Computed values

## OH-covered SiO$_2$ (101) surface (α-cristobalite model) with 4.9 (Si-O)3Si-OH groups per nm², etch step (*NH)3SiF + HCl(g) → (*NH)2SiClF + *NH2 (HCl breaking the Si-N back bond; NH in place of three of the site's O neighbours), simulation cell with a 1.63 nm² cross-section parallel to the surface
r²SCAN+rVV10 results
remark: this method missed its lab check on barriers; a higher saddle may lie on the way; the saddle covers only a later part of the step; the saddle covers only part of the step
reverse barrier (from an intermediate): 0.23 eV

## InGaZnO4 (space group P2/m), Tc on Ga's site, with its cations ordered, net spin 2 μB at charge +2 and 3 μB at charge +1
HISS results
remark: a lower electronic state was found; such values missed their lab check
relaxation energy (charge +2, from the geometry of charge +1): 1.48 eV
Huang Rhys factor (charge +2, from the geometry of charge +1): 37
effective phonon energy (charge +2, along the +2/+1 configuration coordinate): 36 meV
relaxation energy (charge +1, from the geometry of charge +2): 1.57 eV
Huang Rhys factor (charge +1, from the geometry of charge +2): 40
effective phonon energy (charge +1, along the +2/+1 configuration coordinate): 36 meV